Simulation summary

Q: What does PBE+D3(BJ) give for orthorhombic AlB3N4 (space group No. 44)?
A: The longest distance from Al to its first shell of neighbours is 1.699 Å.

Q: What does PBE give for monoclinic Zn2GaAl3O8 (space group No. 8) (-1.5% (001) biaxial strain)?
A: The longest distance from Al to its first shell of neighbours is 2.101 Å and the strain normal to the (001) plane is 1.746 %.

Task: estimate the PBE result for InGaAlP3 (space group Imm2) (+1% biaxial strain in the (001) plane).
Answer: longest distance from Al to its first shell of neighbours 2.409 Å and strain normal to the (001) plane -0.969 %

Task: estimate the PBE result for monoclinic In2GaAl2P5 (space group No. 8) (-1% (001) biaxial strain).
Answer: longest distance from Al to its first shell of neighbours 2.406 Å and strain normal to the (001) plane 0.785 %

Q: What does PBEsol give for monoclinic AlInGa4As6 (space group No. 8) (+1.2% (001) biaxial strain)?
A: The longest distance from Al to its first shell of neighbours is 2.503 Å and the strain normal to the (001) plane is -0.596 %.

Q: What does PBEsol give for monoclinic Ga7AlP6Sb2 (space group No. 6) (-2% (001) biaxial strain)?
A: The longest distance from Al to its first shell of neighbours is 2.555 Å and the strain normal to the (001) plane is 1.522 %.

Task: estimate the rev-vdW-DF2 result for orthorhombic AlB2N3 (space group No. 38) (pressure: 2 GPa).
Answer: longest distance from Al to its first shell of neighbours 1.808 Å and change in volume -4.583 %

Q: What does PBE give for orthorhombic Ga3AlP4 (space group No. 38) (+2% (001) biaxial strain)?
A: The longest distance from Al to its first shell of neighbours is 2.398 Å and the strain normal to the (001) plane is -1.760 %.

Q: What does PBE give for monoclinic InAlO3 (space group No. 8) (uniaxially strained by -0.75% along [001])?
A: The longest distance from Al to its first shell of neighbours is 2.052 Å and the mean transverse strain is 0.300 %.

Q: What does PBE give for triclinic Ga3Al3AsP5 (space group No. 1) (pressure: 2 GPa)?
A: The longest distance from Al to its first shell of neighbours is 2.438 Å and the change in volume is -2.432 %.

Task: estimate the PBEsol result for scandium orthoaluminate perovskite (space group No. 62) (uniaxially strained by -3% along [001]).
Answer: longest distance from Al to its first shell of neighbours 1.928 Å and mean transverse strain 0.858 %

Q: What does PBE give for orthorhombic Ga5AlAs6 (space group No. 21)?
A: The longest distance from Al to its first shell of neighbours is 2.484 Å.

Task: estimate the r2SCAN result for monoclinic InAl3AsBi3 (space group No. 8) (-1.2% (001) biaxial strain).
Answer: longest distance from Al to its first shell of neighbours 2.823 Å and strain normal to the (001) plane 0.999 %

Task: estimate the PBE result for Zn2InAl3O8 (space group Cm) (-4.5% biaxial strain in the (010) plane).
Answer: longest distance from Al to its first shell of neighbours 2.072 Å and strain normal to the (010) plane 5.147 %

Task: estimate the r2SCAN result for monoclinic InGa3Al2N6 (space group No. 6) (uniaxially strained by +2% along [010]).
Answer: longest distance from Al to its first shell of neighbours 1.949 Å and mean transverse strain -0.520 %

Q: What does PBE give for monoclinic Ga2Al2SiO8 (space group No. 12) (-1.6% (001) biaxial strain)?
A: The longest distance from Al to its first shell of neighbours is 2.000 Å and the strain normal to the (001) plane is 0.997 %.

Q: What does PBE give for monoclinic NbTaAl6 (space group No. 12) (-1% (001) biaxial strain)?
A: The longest distance from Al to its first shell of neighbours is 2.902 Å and the strain normal to the (001) plane is 0.576 %.

Task: estimate the r2SCAN result for Ga2AlSbAs2 (space group Cm) (-1% biaxial strain in the (001) plane).
Answer: longest distance from Al to its first shell of neighbours 2.659 Å and strain normal to the (001) plane 0.730 %

Q: What does PBE give for monoclinic Li2AgAl3O6 (space group No. 12) (-0.8% (001) biaxial strain)?
A: The longest distance from Al to its first shell of neighbours is 2.022 Å and the strain normal to the (001) plane is 0.723 %.

Task: estimate the PBEsol result for AlH3 (space group Pnnm).
Answer: longest distance from Al to its first shell of neighbours 1.766 Å

Q: What does r2SCAN give for orthorhombic RuPtCu2Al8 (space group No. 21) (-1.5% (001) biaxial strain)?
A: The longest distance from Al to its first shell of neighbours is 3.307 Å and the strain normal to the (001) plane is 1.416 %.

Task: estimate the PBE result for monoclinic ScAlSi2O7 (space group No. 5) (+1.5% (100) biaxial strain).
Answer: longest distance from Al to its first shell of neighbours 2.030 Å and strain normal to the (100) plane -1.247 %

Q: What does PBEsol give for orthorhombic MgGaAlO4 (space group No. 74)?
A: The longest distance from Al to its first shell of neighbours is 1.939 Å.

Q: What does PBEsol give for orthorhombic CoAl7 (space group No. 47) (+0.5% (001) biaxial strain)?
A: The longest distance from Al to its first shell of neighbours is 2.949 Å and the strain normal to the (001) plane is -0.365 %.

Task: estimate the PBEsol result for orthorhombic GaAl3Sb4 (space group No. 25) (pressure: 2 GPa).
Answer: longest distance from Al to its first shell of neighbours 2.831 Å and change in volume -5.852 %

Task: estimate the PBE result for SrAl2ZrO6 (space group Imm2) (at 6 GPa).
Answer: longest distance from Al to its first shell of neighbours 2.018 Å and change in volume -3.352 %

Q: What does PBE give for orthorhombic Ti2NbAl5 (space group No. 25)?
A: The longest distance from Al to its first shell of neighbours is 2.993 Å.

Q: What does PBEsol give for Ga4Al2P5As (space group Cm) (-2% biaxial strain in the (001) plane)?
A: The longest distance from Al to its first shell of neighbours is 2.408 Å and the strain normal to the (001) plane is 1.527 %.

Task: estimate the PBE result for monoclinic GaAl2N3 (space group No. 8) (uniaxially strained by -2.4% along [100]).
Answer: longest distance from Al to its first shell of neighbours 1.907 Å and mean transverse strain 0.572 %

Q: What does PBE give for InAlAsN (space group Pmm2) (+0.75% biaxial strain in the (001) plane)?
A: The longest distance from Al to its first shell of neighbours is 1.909 Å and the strain normal to the (001) plane is -0.779 %.

Q: What does PBEsol give for orthorhombic Al2PAs (space group No. 31)?
A: The longest distance from Al to its first shell of neighbours is 2.453 Å.

Q: What does PBEsol give for monoclinic Ga3Al3N4P2 (space group No. 8) (-3.6% (001) biaxial strain)?
A: The longest distance from Al to its first shell of neighbours is 1.957 Å and the strain normal to the (001) plane is 3.135 %.